Calculated properties

## bare Mo(110), C atom (in C4H12N2Ti; bonded to 3 H and N; C-N 1.44 Å) of the adsorbed product of the step Ti(NMe2)3* → Ti(NMe2)2* + NMe2* (earlier: Ti(NMe2)4 dissociates at its bond to NMe2), coverage 0.89 per nm²
PBEsol ΔSCF on r²SCAN+rVV10 geometries results
remark: not checked against measurements; the product may have lower forms; the hole is probably overscreened in this small cell
core-level C 1s binding-energy shift (relative to C bonded to 3 H and N in gaseous Ti(NMe2)4, a mean over 8 such atoms, after adding the adsorbate-free surface's work function): -0.50 eV

## clean (-111)-oriented monoclinic ZrO2 surface, C atom (bonded to O and Co) of intact adsorbed CoCp(CO)2, θ = 0.75 nm⁻²
HSE06 ΔSCF on r²SCAN+rVV10 geometries results
remark: not checked against measurements; less sure, as electrons probably drifted into a level that the hole pulls down
core-level C 1s binding-energy shift (relative to C bonded to O and Co in gaseous CoCp(CO)2): -1.47 eV

## non-crystalline HfO2 carrying 6.7 fluorine atoms per nm² of surface, C atom (bonded to H, 2 C and Ru; one of 10 alike) of intact adsorbed RuCp2, θ = 0.84 nm⁻²
HSE06 ΔSCF on r²SCAN+rVV10 geometries results
remark: not checked against measurements; one small patch, and a learned potential made the glass; the surface is metastable, as it has a lower form
core-level C 1s binding-energy shift (relative to C bonded to H, 2 C and Ru in gaseous RuCp2): 0.44 eV

## clean (0001) face of Al2O3 in the alpha phase, C atom (bonded to 2 H and O, and to O of the surface) of intact adsorbed HCHO, θ = 0.73 nm⁻²
HSE06 ΔSCF on r²SCAN+rVV10 geometries results
remark: not checked against measurements
core-level C 1s binding-energy shift (relative to C bonded to 2 H and O in gaseous HCHO): -2.28 eV

## amorphous InGaZnO4 with 6.9 OH per nm², C atom (in C12H29N3Ta; bonded to 2 H, N and C; one of 4 alike) of the adsorbed product of the step O-H* + Ta(NtBu)(NEt2)3 → O-Ta(NtBu)(NEt2)2* + HNEt2, coverage 0.86 per nm²
PBEsol ΔSCF on r²SCAN+rVV10 geometries results
remark: not checked against measurements; one small patch, and a learned potential made the glass; the surface is metastable, as it has a lower form; the product may have lower forms
core-level C 1s binding-energy shift (relative to C bonded to 2 H, N and C in gaseous Ta(NtBu)(NEt2)3, a mean over 6 such atoms): -0.64 eV

## α-cristobalite SiO2(101) surface with 4.9 single silanol groups per nm², C atom (in C9H22N3, which has no bond to the surface; bonded to H, N and 2 C; one of 2 alike) of reacted N,N'-diisopropyl-N'',N''-dimethylguanidine (turned into C9H22N3 (with H from the slab, with no bond to the surface)), θ = 0.61 nm⁻²
HSE06 ΔSCF on r²SCAN+rVV10 geometries results
remark: not checked against measurements; other products may be lower
core-level C 1s binding-energy shift (relative to C bonded to H, N and 2 C in gaseous Hguan, a mean over 2 such atoms): 1.01 eV

## bare Co(0001), C atom (bonded to H and 2 C, and to Co of the surface; one of 3 alike) of intact adsorbed benzotriazole, coverage 1.19 per nm²
r²SCAN ΔSCF on r²SCAN+rVV10 geometries results
remark: not checked against measurements
core-level C 1s binding-energy shift (relative to C bonded to H and 2 C in gaseous benzotriazole, a mean over 3 such atoms, after adding the adsorbate-free surface's work function): -1.02 eV
initial-state part of the C 1s shift (relative to C bonded to H and 2 C in gaseous benzotriazole, a mean over 3 such atoms, after adding the adsorbate-free surface's work function): 1.80 eV
final-state (screening) part of the C 1s shift (relative to C bonded to H and 2 C in gaseous benzotriazole, a mean over 3 such atoms, after adding the adsorbate-free surface's work function): -2.82 eV

## distorted cubic TaN(100) without adsorbates, C atom (bonded to 3 C) of intact adsorbed Pt(MeCp)Me3, θ = 0.65 nm⁻²
PBEsol ΔSCF on r²SCAN+rVV10 geometries results
remark: not checked against measurements; the thin slab distorts; the surface is metastable, as it has a lower form; partly dissociated, with a bond stretched by over 18%; the slab is probably too thin, so it may be 0.4 eV off
core-level C 1s binding-energy shift (relative to C bonded to 3 C and Pt in gaseous Pt(MeCp)Me3, after adding the adsorbate-free surface's work function): -2.56 eV

## bare β-Ga2O3(010), C atom (bonded to 3 H and C; C-C 1.49 Å) of intact adsorbed acetylacetone (enol), coverage 0.73 per nm²
PBEsol ΔSCF on r²SCAN+rVV10 geometries results
remark: not checked against measurements; the surface is metastable, as it has a lower form; at best metastable, as a reacted form is lower; a bond of the surface opens
core-level C 1s binding-energy shift (relative to C bonded to 3 H and C in gaseous Hacac, 1.50 Å from its heavy neighbour): -0.12 eV

## bare Ir(111), C atom (in CO; bonded to O, and to Ir of the surface; one of 2 alike) of reacted dicobalt hexacarbonyl tert-butylacetylene (split into C10H9Co2O4 (on Ir), 2 × CO (on Ir) and H (on Ir)), coverage 0.63 per nm²
r²SCAN ΔSCF on r²SCAN+rVV10 geometries results
remark: not checked against measurements; other products may be lower
core-level C 1s binding-energy shift (relative to C bonded to O and Co in gaseous CCTBA, a mean over 6 such atoms, after adding the adsorbate-free surface's work function): -1.40 eV
initial-state part of the C 1s shift (relative to C bonded to O and Co in gaseous CCTBA, a mean over 6 such atoms, after adding the adsorbate-free surface's work function): 1.04 eV
final-state (screening) part of the C 1s shift (relative to C bonded to O and Co in gaseous CCTBA, a mean over 6 such atoms, after adding the adsorbate-free surface's work function): -2.44 eV

## Pt(111) surface with a 1/4 ML (2×2) oxygen overlayer in fcc hollow sites, C atom (in C9H9O3Ru; bonded to 3 C and Ru; one of 2 alike) of the adsorbed product of the step Ru(dmbd)(CO)3 → C9H9O3Ru* + H* (Ru(dmbd)(CO)3 dissociates at a C-H bond of one of the diene's methyls; dmbd = 2,3-dimethylbutadiene), θ = 0.94 nm⁻²
RPBE ΔSCF on r²SCAN+rVV10 geometries results
remark: not checked against measurements; the program warned about the relaxation's electronic state; the product may have lower forms
core-level C 1s binding-energy shift (relative to C bonded to 3 C and Ru in gaseous Ru(dmbd)(CO)3, after adding the adsorbate-free surface's work function): -1.27 eV

## hydroxylated anatase TiO2(001) at a terminal OH coverage of 4.7 nm⁻², C atom (in C7H18NSi, which has no bond to the surface; bonded to 3 H and Si; C-Si 1.86 Å) of reacted trimethyl(pyrrolidino)silane (turned into C7H18NSi (with H from the slab, with no bond to the surface)), θ = 0.78 nm⁻²
PBEsol ΔSCF on r²SCAN+rVV10 geometries results
remark: not checked against measurements; the real surface's full reconstruction is left out; other products may be lower
core-level C 1s binding-energy shift (relative to C bonded to 3 H and Si in gaseous SiMe3(NC4H8)): 1.39 eV

## 4H-silicon carbide, B atom occupying a Si lattice site neighboring a Ge atom occupying a Si lattice site (B_Si–Ge_Si), 4H polytype, charge -1, on the Si site with 4 C at 1.89 to 1.90 Å, atom: C with 1 B at 1.74 Å, 2 Si at 1.88 Å and 1 Ge at 1.96 Å, 1.7 Å from the defect
PBEsol ΔSCF on r²SCAN geometries results
remark: such values missed their lab check
core-level C 1s binding-energy shift (relative to the same site in the perfect crystal): -0.50 eV
core-level C 1s binding-energy shift (relative to the mean over C's sites in the perfect crystal): -0.47 eV

## bare TiN(100), C atom (in C2H5; bonded to 2 H and C, and to Ti of the surface) of the adsorbed product of the step ZnEt2 → ZnEt* + Et*, coverage 0.86 per nm²
r²SCAN ΔSCF on r²SCAN+rVV10 geometries results
remark: not checked against measurements; the product may have lower forms
core-level C 1s binding-energy shift (relative to C bonded to 3 H and C in gaseous ZnEt2, after adding the adsorbate-free surface's work function): -4.42 eV
initial-state part of the C 1s shift (relative to C bonded to 3 H and C in gaseous ZnEt2, after adding the adsorbate-free surface's work function): -1.50 eV
final-state (screening) part of the C 1s shift (relative to C bonded to 3 H and C in gaseous ZnEt2, after adding the adsorbate-free surface's work function): -2.92 eV

## bare Ni(111), C atom (in C2H5Zn; bonded to 2 H, C and Zn) of the adsorbed product of the step ZnEt2 → ZnEt* + Et*, coverage 1.20 per nm²
RPBE ΔSCF on r²SCAN+rVV10 geometries results
remark: not checked against measurements; the product may have lower forms
core-level C 1s binding-energy shift (relative to C bonded to 2 H, C and Zn in gaseous ZnEt2, after adding the adsorbate-free surface's work function): -1.29 eV

## bare C54-TiSi2(001), C atom (in C8H24N4Ta; bonded to 3 H and N; one of 7 alike) of reacted Ta(NMe2)5 (split into C8H24N4Ta (on Si and Ti) and C2H6N (on Ti)), coverage 0.64 per nm²
RPBE ΔSCF on r²SCAN+rVV10 geometries results
remark: not checked against measurements; the thin slab distorts; the surface is metastable, as it has a lower form; other products may be lower
core-level C 1s binding-energy shift (relative to C bonded to 3 H and N in gaseous Ta(NMe2)5, after adding the adsorbate-free surface's work function): -1.40 eV

## h-boron nitride, C atom occupying a B lattice site neighboring a C atom occupying a N lattice site (C_B–C_N), at the measured lattice, charge 0, atom: C with 1 C at 1.37 Å and 2 B at 1.50 Å, part of the defect
r²SCAN ΔSCF results
remark: such values missed their lab check
core-level C 1s binding-energy shift (relative to C on N's site at charge -1): 2.88 eV
initial-state part of the C 1s shift (relative to C on N's site at charge -1): 2.88 eV
final-state (screening) part of the C 1s shift (relative to C on N's site at charge -1): 0.00 eV

## pristine aluminum (111) substrate, C atom (in C11H10Co2O5; bonded to H, C and 2 Co) of the adsorbed product of the step CCTBA → CO* + C11H10Co2O5* (CCTBA dissociates at its Co-C bond), θ = 0.91 nm⁻²
PBEsol ΔSCF on r²SCAN+rVV10 geometries results
remark: not checked against measurements; the product may have lower forms; a charge-transfer final state, so the main line may lie higher
core-level C 1s binding-energy shift (relative to C bonded to H, C and 2 Co in gaseous CCTBA, after adding the adsorbate-free surface's work function): -1.88 eV

## hydroxylated bixbyite In2O3(111) substrate with 3.4 × 10¹⁴ bridging OH groups/cm², C atom (in C2H6GaO; bonded to 3 H and C) of the adsorbed product of the step O-GaEt2* + H2O → O-GaEt(OH)* + C2H6 (earlier: GaEt3 binds at O-H and loses Et as C2H6), θ = 0.56 nm⁻²
PBEsol ΔSCF on r²SCAN+rVV10 geometries results
remark: not checked against measurements; the product may have lower forms
core-level C 1s binding-energy shift (relative to C bonded to 3 H and C in gaseous GaEt3): -1.33 eV

## β-Si3N4(0001) with 6.0 NH2 and 6.0 NH per nm², C atom (in a molecule with no bond to the surface; bonded to 2 H, N and C; C-N 1.46 Å, C-C 1.52 Å) of intact adsorbed Ta(NtBu)(NEt2)3, coverage 0.67 per nm²
r²SCAN ΔSCF on r²SCAN+rVV10 geometries results
remark: not checked against measurements
core-level C 1s binding-energy shift (relative to C bonded to 2 H, N and C in gaseous Ta(NtBu)(NEt2)3, a mean over 6 such atoms): -1.39 eV
initial-state part of the C 1s shift (relative to C bonded to 2 H, N and C in gaseous Ta(NtBu)(NEt2)3, a mean over 6 such atoms): -0.49 eV
final-state (screening) part of the C 1s shift (relative to C bonded to 2 H, N and C in gaseous Ta(NtBu)(NEt2)3, a mean over 6 such atoms): -0.90 eV

## bare zinc-blende ZnS(110), C atom (bonded to 2 H, O and C) of intact adsorbed EtOH, θ = 0.82 nm⁻²
r²SCAN ΔSCF on r²SCAN+rVV10 geometries results
remark: not checked against measurements
core-level C 1s binding-energy shift (relative to C bonded to 2 H, O and C in gaseous EtOH): -0.31 eV
initial-state part of the C 1s shift (relative to C bonded to 2 H, O and C in gaseous EtOH): 1.17 eV
final-state (screening) part of the C 1s shift (relative to C bonded to 2 H, O and C in gaseous EtOH): -1.48 eV

## clean MgO(100) slab, C atom (in a molecule with no bond to the surface; bonded to 2 H and 2 C; one of 2 alike) of intact adsorbed Ru(EtCp)2, θ = 0.71 nm⁻²
HSE06 ΔSCF on r²SCAN+rVV10 geometries results
remark: not checked against measurements
core-level C 1s binding-energy shift (relative to C bonded to 2 H and 2 C in gaseous Ru(EtCp)2): -0.59 eV

## SiO2/4H-SiC structure with polar interfaces, C atom (bonded to 4 Si at 1.90 to 2.03 Å; 1.2 Å from the defect's centre; 0.5 Å into the 4H-SiC from the interface at the C face (000-1) of 4H-SiC) at an O vacancy (charge 0; 0.7 Å into the amorphous SiO2 from the interface at the C face (000-1) of 4H-SiC) in a stack
r²SCAN ΔSCF on HSE06 geometries results
remark: atoms' shifts narrowly missed their lab check; one small model of the interface
core-level C 1s binding-energy shift (relative to the same atom without the defect): -1.13 eV

## bare (10-10) facet of hexagonal wurtzite ZnO, C atom (in C2H5Zn; bonded to 2 H, C and Zn) of the adsorbed product of the step ZnEt2 → ZnEt* + Et*, θ = 0.75 nm⁻²
r²SCAN ΔSCF on r²SCAN+rVV10 geometries results
remark: not checked against measurements; the product may have lower forms
core-level C 1s binding-energy shift (relative to C bonded to 2 H, C and Zn in gaseous ZnEt2): -0.21 eV
initial-state part of the C 1s shift (relative to C bonded to 2 H, C and Zn in gaseous ZnEt2): 0.99 eV
final-state (screening) part of the C 1s shift (relative to C bonded to 2 H, C and Zn in gaseous ZnEt2): -1.20 eV